At the AM05 level, ordered Ta2.5Nb0.5Rh (space group P-4m2, no. 115) shows a density of states within about 0.4 eV of the Fermi level of 0.716 states/eV per atom.
According to DFT-LDA, Zn substituting for Hg in Cu2HgSiS4 (space group Pmn21) (1 in 4) (remark: doubtful: it includes the strain energy of another functional's geometry) has a substitution energy of -1.08 eV.
According to r2SCAN+D3(BJ), a sheet of W2S3Te (space group C2/m) (2 layers) has a calculated band gap of 1.05 eV.
At the DFT (PBEsol) level, Si substituting for C (site 2 of 3) in Ta4TiC5 (space group R-3m) (1 in 20) shows a substitution energy of 3.76 eV.